We ran N12 on the (010) surface of Hf2CrN3 (Immm) (8.9 Å film) and found that its density of states within about 0.2 eV of the Fermi energy is 0.246 states/eV per atom, its spin polarisation near the Fermi level is -58.08 % and its maximum spin magnetic moment on a single atom is 3.147 μ_B.